Formula; Space group; Functional; net magnetic moment μ [μB per atom]
Ni17Rh2O20 (nickel rhodium oxide); No. 2; r2SCAN+U; 0.05